* Sr2AgGe in P21/m, monoclinic: r2SCAN elastic constant C46 1.0 GPa
* Ba5MgAg2 in I4/mcm, tetragonal: r2SCAN elastic constant C11 22.8 GPa, elastic constant C12 15.6 GPa, elastic constant C13 11.5 GPa, elastic constant C33 22.7 GPa, elastic constant C44 8.3 GPa, elastic constant C66 8.1 GPa
* Sr6PdAu in R-3, rhombohedral: r2SCAN elastic constant C11 29.7 GPa, elastic constant C12 10.1 GPa, elastic constant C13 11.4 GPa, elastic constant C33 37.4 GPa, elastic constant C44 9.8 GPa, elastic constant C14 -2.2 GPa
* V2RuRh3 in P2/m, monoclinic: r2SCAN elastic constant C44 107 GPa, elastic constant C55 109 GPa, elastic constant C66 120 GPa, elastic constant C15 -8.9 GPa, elastic constant C25 8.1 GPa, elastic constant C35 6.5 GPa
* YPdPtIn in P63mc: r2SCAN elastic constant C11 181 GPa, elastic constant C12 112 GPa, elastic constant C13 88.7 GPa, elastic constant C33 161 GPa, elastic constant C44 38.8 GPa
* Li3Zr4F19 in P-1, triclinic: r2SCAN elastic constant C11 65.7 GPa, elastic constant C12 14.0 GPa, elastic constant C13 25.4 GPa, elastic constant C22 61.3 GPa, elastic constant C23 30.7 GPa, elastic constant C33 87.3 GPa
* Sr2AuAl7 in P4mm: r2SCAN elastic constant C11 107 GPa, elastic constant C12 37.5 GPa, elastic constant C13 48.4 GPa, elastic constant C33 118 GPa, elastic constant C44 48.4 GPa, elastic constant C66 42.2 GPa
* Dion–Jacobson RbNdTa2O7 in P4/mmm, tetragonal: r2SCAN elastic constant C11 263 GPa, elastic constant C12 6.9 GPa, elastic constant C13 45.7 GPa, elastic constant C33 106 GPa, elastic constant C44 7.0 GPa, elastic constant C66 64.4 GPa
* Cr2MnSi in Immm, orthorhombic: r2SCAN elastic constant C44 127 GPa, elastic constant C55 151 GPa, elastic constant C66 167 GPa
* TbNiSn in Pnma, orthorhombic: r2SCAN elastic constant C11 154 GPa, elastic constant C12 46.5 GPa, elastic constant C13 66.2 GPa, elastic constant C22 157 GPa, elastic constant C23 96.0 GPa, elastic constant C33 147 GPa
* CaLa2F8 in C2/m, monoclinic: r2SCAN elastic constant C46 4.4 GPa
* AgP15 in P-1: r²SCAN+rVV10 elastic constant C24 10.7 GPa, elastic constant C25 -4.1 GPa, elastic constant C26 43.3 GPa, elastic constant C34 -1.2 GPa, elastic constant C35 -1.4 GPa, elastic constant C36 3.7 GPa
* florenskyite (TiFeP): r2SCAN elastic constant C44 123 GPa, elastic constant C55 111 GPa, elastic constant C66 147 GPa
* SrMn6Ge6 in Cmmm, orthorhombic: r2SCAN elastic constant C11 65.3 GPa, elastic constant C12 39.0 GPa, elastic constant C13 41.4 GPa, elastic constant C22 108 GPa, elastic constant C23 37.4 GPa, elastic constant C33 194 GPa
* BaCu2F8 in I-4, tetragonal: r2SCAN elastic constant C11 41.4 GPa, elastic constant C12 27.9 GPa, elastic constant C13 23.2 GPa, elastic constant C33 33.2 GPa, elastic constant C44 10.5 GPa, elastic constant C66 12.8 GPa
* VCoIrZn in F-43m, cubic: r2SCAN elastic constant C11 281 GPa, elastic constant C12 197 GPa, elastic constant C44 127 GPa